crystal & space group & case & theory & remark & result \\
\hline
reaction N2H4* → 2 NH2* on Ru(10-15) precovered with 1.2 dmbd per nm² & - & 1.69 nm² cell, dmbd: 2,3-dimethylbutadiene & RPBE//rev-vdW-DF2 & any barrier to entering the layer is left out & saddle-point energy with respect to the gaseous reactant -0.54 eV \\
O vacancy with added H near the Al2O3/GaN(0001) interface & - & 2.7 Å into amorphous Al2O3 from interface 1 (Ga face, (0001), of GaN) & HISS & one site in one model; one charge is only metastable; the same calculation in HSE06 missed its lab check & energy of the +1/0 transition level relative to the valence-band edge of GaN 4.85 eV \\
gas-phase reaction Ni(PF3)4 → Ni(PF3)3 + PF3 & - & - & ωB97M-V//PBE0-D3(BJ) & this method missed its lab check & Δ_rG (500 K, 1 bar) 38 kJ/mol; Δ_rG (700 K, 1 bar) -4 kJ/mol \\
monoclinic ZrO2 & #14 & O monovacancy complexed with Ca on the Zr site (V_O–Ca_Zr), most stable geometry for each charge state & DD-r2SCAN & not checked against measurements & relaxation volume of the defect with charge -1, electron chemical potential at the VBM 6.8 Å³; relaxation volume ΔV_rel of the -1 charge state, Fermi energy at the conduction band edge 6.5 Å³ \\